First-principles data

crystal; symmetry; case; theory; remark; magnetic moment per atom [μB per atom]
Al2 Ti1; -; film, in (010) orientation,, about 12 Å thick, with Co for the outermost Al; DFT-LDA; -; 0.00
Cl3 Fe1 Rb1; P6_3/mmc; (10-10) slab, 12.2 Å film; GGA-PBEsol; -; 0.80
TaN; -; (11-20) film, about 7 Å thick, with V for the outermost Ta; RPBE; -; 0.34
Fe6 Ge1 Si2 Sn3; P-6m2; -; GGA-PBE; -; 0.65
C2 Co1 N2 S2; C2/m; isolated sheet, 1 layer; rev-vdW-DF2; -; 0.14
O4 Ti1 V1; Pmn2_1; (010) slab, 3.7 Å film; GGA-PBE; -; 0.15
barium iron arsenide; -; film, in (101) orientation,, about 8 Å thick, with Bi for the outermost As; DFT-LDA; doubtful: the cells may be in different spin or electronic states, so their differences needn't come from the stated change; 0.91
B2 GdAg; Pm-3m; -; WC; -; 3.60
Co2 Cu1 Ni2; Immm; -; GGA-PBEsol; -; 0.86
Mn1 Nb1; -; film, in (010) orientation,, about 11 Å thick ({110} on the underlying cubic axes), with Fe for the outermost Mn; GGA-PBEsol; -; 0.36
Co2 Ru1; P-3m1; (0001) slab, 18.3 Å film; GGA-PBEsol; "not the ground state; doubtful"; 0.95
Co1 Fe2; Fmmm; -; r²SCAN; -; 2.40
Co2 Fe1; Cmcm; -; vdW-DF-cx; -; 1.73
Zr; -; (0001) film, about 13 Å thick, with Ti for the outermost Zr; GGA-PBEsol; -; 0.32
CuAl2-type chromium diantimonide; I4/mcm; (101) slab, 10.6 Å film; r²SCAN; -; 0.98
FePS3; C2/m; sheet, 2 layers; rev-vdW-DF2; -; 0.72